Calculated properties

According to PET-OMat-S (machine-learned potential), cubic CsH₆KSi in F-43m has a ΔH_f of -0.20 eV per atom.

At the HSE06 level, the (100) surface plane of tetragonal Cr₈N in P4₂/mnm (film thickness 4.1 Å) shows an electronic density of states near the Fermi level (within about 0.2 eV) of 0.603 states/eV per atom.

At the PBEsol level, a neutral In interstitial in MgAu6In in P-6m2 (24-atom cell) shows an electronic density of states near the Fermi level (within about 0.4 eV) of 0.253 states/eV per atom.

At the r²SCAN level, the (100) surface plane of orthorhombic Au₃Cu₂Pd₃ in Immm (film thickness 3.9 Å) shows an average nearest-neighbor distance ⟨d_NN⟩ of 2.595 Å, a film thickness measured between the outermost atomic centers of 1.989 Å and a shortest nearest-neighbor distance of 2.515 Å.

At the HISS level, the (11-20) surface plane of rhombohedral GaNTi₂ in R3m (film thickness 5.9 Å) shows a calculated E_gap of 0.00 eV.

At the PET-OMAD-S (machine-learned potential) level, tetragonal Al₂IrRu₃Ta₂ in P4mm shows a lowest optical-branch frequency at the BZ center (negative for an imaginary mode) of 68.79 cm-1.

At the BEEF-vdW level, monoclinic Ag₂HgOSiTe₃ in Cm (remark: doubtful: it includes the strain energy of another functional's geometry) shows a ΔH_f of -0.31 eV per atom.

At the r²SCAN level, the (10-10) surface of In2Ga4As3Sb3 in P31m (6.4 Å film) shows an average nearest-neighbor distance ⟨d_NN⟩ of 2.524 Å, a film thickness measured between the outermost atomic centers of 4.863 Å and a shortest nearest-neighbor distance of 2.409 Å.

At the r²SCAN level, trigonal As₂CsKZn₂ in P-3m1 shows a harmonic mean of the directional hole effective masses of 0.135 m₀.

According to HSE06, the (110) surface plane of tetragonal Cr₂MoW₃ in P4/mmm (film thickness 6.5 Å) has an electronic density of states near the Fermi level (within about 0.2 eV) of 0.611 states/eV per atom.

At the DD-r2SCANH level, the neutral S_{Se} defect in tetragonal S₂SeTeZn₄ in I-4 (32-atom supercell) shows a calculated largest energy gap near the Fermi level of 2.958 eV and a calculated electronic gap between occupied and empty levels of 2.958 eV.

At the PBEsol+DMFT level, the (101) surface plane of tetragonal Ni₈V in I4/mmm (film thickness 9.4 Å) shows a largest local d moment surviving at long times in the paramagnet of 0.438 μB, a largest instantaneous d-shell magnetic moment of 1.998 μB and a quasiparticle mass renormalization of 2.085.

At the HISS level, the (10-11) surface of BaV2F6 in P-31m (14.3 Å film) (remark: not the ground state) shows a magnetic moment of 0.67 μ_B/atom.

According to r²SCAN, the (0001) surface plane of trigonal CoCu₂Ni₃ in P-3m1 (film thickness 12.2 Å) has a γ_surf of 2.30 J/m².

At the MACE-MPA-0 (machine-learned potential) level, orthorhombic In₂Pd₄ScZn in Immm (remark: doubtful: it relaxed to a cell whose proportions differ from the given one's by over 8%) shows a bulk modulus K of 108 GPa.

According to PET-MAD-S 1.6 (machine-learned potential), rhombohedral Ag₃Al₂Cu₂ in R3m has a bulk modulus K of 99 GPa.

At the HSE06 level, rhombohedral S₇SeZr₄ in R3m shows a ΔH_f of -1.70 eV per atom.

According to HSE06, the (110) surface plane of cubic BaCd in Pm-3m (film thickness 8.8 Å) has an electronic density of states near the Fermi level (within about 0.2 eV) of 0.709 states/eV per atom.

At the PBEsol level, a (110) film of VPt8 (about 12 Å thick, with Pd for the outermost Pt) shows an electronic density of states near the Fermi level (within about 0.2 eV) of 1.103 states/eV per atom.

At the PET-OMAD-S (machine-learned potential) level, monoclinic C₃NSi₂Ti₈ in Cm shows a transverse wave speed c_T in a polycrystalline solid of 4.782 km/s and a θ_D^el of 685.4 K.

At the HSE06 level, the (001) surface plane of cubic PuB₁₂ (plutonium dodecaboride) in Fm-3m (film thickness 7.4 Å) shows an E_vac − E_F of 5.27 eV.

According to PET-OMat-S (machine-learned potential), tetragonal Mn₅Nb₄Zr in P4/mmm has an average volume per atom of 14.8 Å^3/atom.

According to r²SCAN, orthorhombic CV₃ in Cmcm has an average volume per atom of 10.7 Å^3/atom.

At the WC level, orthorhombic AgAuSn₂ in Pnnm (remark: doubtful: it includes the strain energy of another functional's geometry) shows a ΔH_mix relative to AuSn (P63/mmc) and AgSn (P63/mmc) of -18.44 meV per atom.

At the SevenNet-l3i5 (machine-learned potential) level, the Nb_{Pt} defect (site 3 of 3) in tetragonal AlPt₃ in P4/mbm (1 of 24 replaced) shows a ΔE_sub of -1.02 eV.

At the HSE06+D3 level, a 2D form of rhombohedral PtS₆SnTi in R3 (2L) shows a cleavage energy of 0.26 J/m².

According to PBEsol, the (100) surface plane of triclinic GaPd₈Te₂ in P-1 (film thickness 8.1 Å) (remark: doubtful: the cells may differ in a second way, such as a distortion that only some of them made, so their differences needn't come from the stated change) has an E_vac − E_F of 4.78 eV.

At the r²SCAN level, monoclinic Mn₂O₈V₃ in C2/m shows a spin polarization near the Fermi level of 98.32 % and a largest single-site spin moment (m_max) of 4.226 μB.

At the LDA level, the (010) surface of Cd3ZnS2Se2 in Amm2 (5.3 Å film) (remark: doubtful: it includes the strain energy of another functional's geometry) shows a γ_surf of 0.68 J/m².

According to PBEsol+DMFT, the (110) surface plane of tetragonal AsO₄Pd in I4₁md (film thickness 6.9 Å) has a calculated E_gap of 0.00 eV.

At the GAM level, the (010) surface plane of monoclinic Ni₂Si₂TiW in P2₁/m (film thickness 7.2 Å) (remark: doubtful: it includes the strain energy of another functional's geometry) shows a γ_surf of 3.30 J/m².

According to HSE06, the (010) surface plane of monoclinic La₆S₂SeTe₃ in C2/m (film thickness 19.3 Å) has a calculated E_gap of 0.00 eV.